Computed values

Within harmonic transition-state theory on rev-vdW-DF2, the elementary step N$_{2}$O(ad) → N$_{2}$(ad) + O(ad) on acac-modified Ru(0001) (ligand density 2.5 nm⁻²) (1.59 nm² cell, acac: acetylacetonate) (remark: this method missed its lab check on clean surfaces' barriers) is found to have a lg(k$_{fwd}$/s⁻¹) at 200 °C of 12.1, a lg(k$_{fwd}$/s⁻¹) at 300 °C of 12.4, a lg(k$_{fwd}$/s⁻¹) at 400 °C of 12.5, a common logarithm of the rate constant of the back reaction in s⁻¹ per site, at 300 °C and unit coverages of -11.2 and a log10 of the reactive sticking probability at 300 °C, assuming no blocking by the layer of 0.0.
bond scission in HCO* yielding CH* + O* on Si-terminated Mo$_{3}$Si(110) after adsorption of an additional 17.7 Si atoms nm⁻² (surface cell area 1.35 nm²) was studied in harmonic transition-state theory on optB88-vdW//rev-vdW-DF2 (remark: the same calculation in rev-vdW-DF2 missed its lab check on clean surfaces' barriers; the surface itself rearranges; the search may have missed a lower arrangement of the layer), where its lg(k$_{fwd}$/s⁻¹) at 200 °C equals 9.4, its lg(k$_{fwd}$/s⁻¹) at 300 °C equals 10.0 and its lg(k$_{fwd}$/s⁻¹) at 400 °C equals 10.5.
the reaction Cu(P(CH3)3)(acac)* → Cu(acac)* + P(CH3)3* on Al-terminated θ-CuAl2(001) precovered with 15.9 Al per nm² (1.83 nm² cell, acac: acetylacetonate) was studied in harmonic transition-state theory on optB88-vdW//rev-vdW-DF2 (remark: the same calculation in rev-vdW-DF2 missed its lab check on clean surfaces' barriers; an adsorbed state may be short-lived; may be too fast, as any rise to the separated fragments isn't counted), where its lg(k$_{fwd}$/s⁻¹) at 200 °C equals 10.0, its lg(k$_{fwd}$/s⁻¹) at 300 °C equals 10.8 and its lg(k$_{fwd}$/s⁻¹) at 400 °C equals 11.3.
Within harmonic transition-state theory on optB88-vdW//rev-vdW-DF2, Zr(C$_{2}$H$_{4}$)F$_{3}$* → ZrF$_{3}$* + C$_{2}$H$_{4}$* on D0₂₃ ZrAl$_{3}$(110) (Al-terminated) (remark: the same calculation in rev-vdW-DF2 missed its lab check on barriers; the saddle has no imaginary mode on a rigid slab) is found to have a lg(k$_{fwd}$/s⁻¹) at 200 °C of 1.0, a lg(k$_{fwd}$/s⁻¹) at 300 °C of 3.2, a lg(k$_{fwd}$/s⁻¹) at 400 °C of 4.7 and a common logarithm of the rate constant of the back reaction in s⁻¹ per site, at 300 °C and unit coverages of 7.3.
Within harmonic transition-state theory on r2SCAN+rVV10//rev-vdW-DF2, the surface reaction SiHI$_{2}$(a) → SiI$_{2}$(a) + H(a) on the Si termination of HfSi(210) (unit cell axes b < c < a) (remark: the same calculation in rev-vdW-DF2 missed its lab check on barriers; an adsorbate has partly split) is found to have a lg(k$_{fwd}$/s⁻¹) at 200 °C of 8.3, a lg(k$_{fwd}$/s⁻¹) at 300 °C of 9.2 and a lg(k$_{fwd}$/s⁻¹) at 400 °C of 9.9.
the reaction Ni(tmeda)Cl2* → Ni(CH3N(CH3)CH2CHN(CH3)CH3)Cl2* + H* on Ni/Si-terminated NiSi(010) (axes b < a < c) (tmeda: tetramethylethylenediamine) was studied in harmonic transition-state theory on rev-vdW-DF2 (remark: this method missed its lab check on barriers; the surface itself rearranges; the path may rise further; a lower path, on which other bonds change too, may exist; it probably has a faster way to split; only an estimate, as no saddle converged; further bonds break past the saddle), where its lg(k$_{fwd}$/s⁻¹) at 200 °C equals -1.4, its lg(k$_{fwd}$/s⁻¹) at 300 °C equals 1.2, its lg(k$_{fwd}$/s⁻¹) at 400 °C equals 2.9, its common logarithm of the rate constant of the back reaction in s⁻¹ per site, at 300 °C and unit coverages equals -1.0 and its reactive sticking coefficient at 300 °C (log10) equals 0.0.
Within harmonic transition-state theory on r2SCAN+rVV10//rev-vdW-DF2, the reaction MoO2(acac)2* → MoO(acac)2* + O* on Mo(110) precovered with 5.7 CH3 per nm² (1.75 nm² cell, acac: acetylacetonate) (remark: the same calculation in rev-vdW-DF2 missed its lab check on clean surfaces' barriers; no saddle, and the path may rise further; may be too fast, as any rise to the separated fragments isn't counted) is found to have a lg(k$_{fwd}$/s⁻¹) at 200 °C of 9.9, a lg(k$_{fwd}$/s⁻¹) at 300 °C of 10.3, a lg(k$_{fwd}$/s⁻¹) at 400 °C of 10.7 and a log10 of the reactive sticking probability at 300 °C, assuming no blocking by the layer of 0.0.
Within harmonic transition-state theory on optB88-vdW//rev-vdW-DF2, the reaction cyclo[C(O)CCH2CHCHCCHCH]* + O* → cyclo[C(O)CCHCHCHCCHCH]* + OH* on Rh(100) (remark: the same calculation in rev-vdW-DF2 missed its lab check on barriers) is found to have a log10 of the forward rate constant in s⁻¹ at 200 °C, per site at unit coverages of 3.6, a log10 of the forward rate constant in s⁻¹ at 300 °C, per site at unit coverages of 5.3, a log10 of the forward rate constant in s⁻¹ at 400 °C, per site at unit coverages of 6.4 and a common logarithm of the rate constant of the back reaction in s⁻¹ per site, at 300 °C and unit coverages of 4.4.
Within harmonic transition-state theory on RPBE//rev-vdW-DF2, the reaction Si2H6* → SiH3SiH2* + H* on Si-terminated CoSi2(111) precovered with 2.7 Me-amd per nm² (1.49 nm² cell, Me-amd: N,N'-dimethylacetamidinate) (remark: the layer has a lower arrangement that the search missed) is found to have a lg(k$_{fwd}$/s⁻¹) at 200 °C of -3.1, a lg(k$_{fwd}$/s⁻¹) at 300 °C of -0.5, a lg(k$_{fwd}$/s⁻¹) at 400 °C of 1.3 and a log10 of the reactive sticking probability at 300 °C, assuming no blocking by the layer of -14.5.
H loss from cyclo[CCCH$_{2}$CH$_{2}$CCCHCH]* to the surface, giving cyclo[CCCH$_{2}$CHCCCHCH]* + H*, on Ir(100) was studied in harmonic transition-state theory on rev-vdW-DF2 (remark: this method missed its lab check on barriers), where its lg(k$_{fwd}$/s⁻¹) at 200 °C equals 4.6, its lg(k$_{fwd}$/s⁻¹) at 300 °C equals 6.1, its lg(k$_{fwd}$/s⁻¹) at 400 °C equals 7.1 and its common logarithm of the rate constant of the back reaction in s⁻¹ per site, at 300 °C and unit coverages equals 4.3.
Within harmonic transition-state theory on RPBE//rev-vdW-DF2, MoCl$_{5}$* + SiH$_{3}$* → MoCl$_{4}$* + SiH$_{3}$Cl* over the Mo/Si-terminated (110) surface of the tetragonal polymorph of MoSi$_{2}$ is found to have a log10 of the forward rate constant in s⁻¹ at 200 °C, per site at unit coverages of 5.6, a log10 of the forward rate constant in s⁻¹ at 300 °C, per site at unit coverages of 6.8, a log10 of the forward rate constant in s⁻¹ at 400 °C, per site at unit coverages of 7.7 and a common logarithm of the rate constant of the back reaction in s⁻¹ per site, at 300 °C and unit coverages of 3.5.
Si$_{2}$Cl$_{6}$* → SiCl$_{2}$SiCl$_{3}$* + Cl* on the Si-terminated TaSi$_{2}$(10$\bar{1}$2) surface with 2.6 N(CH$_{3}$)$_{2}$/nm² preadsorbed (surface cell area 1.53 nm²) was studied in harmonic transition-state theory on r2SCAN+rVV10//rev-vdW-DF2 (remark: the same calculation in rev-vdW-DF2 missed its lab check on clean surfaces' barriers; may be too fast, as any rise to the separated fragments isn't counted), where its lg(k$_{fwd}$/s⁻¹) at 200 °C equals -0.8, its lg(k$_{fwd}$/s⁻¹) at 300 °C equals 1.6, its lg(k$_{fwd}$/s⁻¹) at 400 °C equals 3.3 and its log10 of the reactive sticking probability at 300 °C, assuming no blocking by the layer equals -9.6.